We ran r2SCAN+rVV10 on Zn-Ge co-doped wurtzite GaN with 25% Zn and 25% Ge on the cation sites (zero stress, one Ga24Zn12Ge12N48 special quasirandom structure (SQS), single-domain) (remark: this method missed its lab check) and found that its piezoelectric modulus d33 is 2.6 pm/V, its piezoelectric modulus d31 is -1.4 pm/V, its piezoelectric modulus d15 is -3.3 pm/V and its d33,f piezo coefficient of a clamped thin film (c-axis direction) is 1.84 pm/V.

We ran PBEsol on polar orthorhombic (Pca2_1) HfO2, Mg on 3.12% of cation sites, compensating O vacancies on 1.56% of O sites, uncompensated O vacancies on 3.12% of O sites (zero external stress, one Hf31MgO61 SQS supercell, one domain, index 1 for the long axis and 3 for the polar axis, pointing along P relative to fluorite) (remark: not checked against measurements) and found that its piezoelectric modulus d33 is -2.7 pm/V, its piezoelectric modulus d31 is -2.1 pm/V, its piezoelectric modulus d32 is -1.8 pm/V, its piezoelectric modulus d15 is -2.6 pm/V, its piezoelectric modulus d24 is 7.6 pm/V and its d33,f piezo coefficient of a clamped thin film (c-axis direction) is -3.95 pm/V.